Calculated properties

oxygen vacancy near the interface of germanium (001) with SiO2, 0.5 Å into the amorphous SiO2 from interface 1, total charge 0, reaction: Si-Ge + H2 → Si-H + H-Ge | HSE06 hybrid DFT (remark: one path at one site in one model; an end point may not be fully relaxed; may include a change elsewhere in the stack; the path dips below its start; the reactants have a lower arrangement; not checked against measurements) | reaction energy, ΔE: -0.70 eV
silicon dangling bond back-bonded to three silicon atoms near the interface of HfO2 with Si(001), 0.7 Å into the Si from interface 2, the lower (001) face of Si against HfO2, total charge 0, reaction: Si-H + NH3 → Si-NH2 + H2 | RPBE (remark: one path at one site in one model; an end point may not be fully relaxed; the products have a lower arrangement; not checked against measurements) | reaction energy, ΔE: 0.00 eV
regular C-O bond near the interface of SiO2 on 4H-SiC(1-100), 0.4 Å into the amorphous SiO2 from interface 1, total charge 0, reaction: C-O + H2O → C-OH + H-O | r2SCAN+rVV10 (remark: one path at one site in one model; may include a change elsewhere in the stack; the reactants have a lower arrangement; the products have a lower arrangement; not checked against measurements) | reaction energy, ΔE: 0.52 eV
near-interface O vacancy in HfO2/SiO2/strained Si0.75Ge0.25(001) (in-plane lattice constant of Si), 2.6 Å into the amorphous SiO2 from interface 1, the upper (001) face of Si0.75Ge0.25 against SiO2, total charge 0, reaction: among the atoms of Si-Si + a free H atom, a step that breaks Si-H and forms Si-Si and Si-H | r2SCAN+rVV10 (remark: one path at one site in one model; the start was held apart, and is no minimum; not checked against measurements) | reaction energy, ΔE: -2.07 eV